formula; symmetry; system; theory; energy relative to the unstrained cell [meV/atom]; mean in-plane stress, positive in tension [GPa]
ScRbGeCl6; P312, #149; -1.5% biaxial strain in the (10-10) plane; DFT (PBEsol); 0.799; -0.281